Simulation summary

According to rev-vdW-DF2, the GeCl4/RuAl(110) adsorption system with a bare substrate (coverage 1.00 per nm², reacted: split into GeCl (on Ru) and 3 × Cl (on Al and Ru), 3 Ge-Cl bonds opened) has a d_min(Ge_ads-Ru_surf) of 2.33 Å. According to RPBE, GeH4 on unpassivated, bare Ru(0001) (coverage 0.99 per nm², reacted: split into GeH (on Ru) and 3 × H (on Ru), 3 Ge-H bonds opened) has a d_min(Ge_ads-Ru_surf) of 2.46 Å.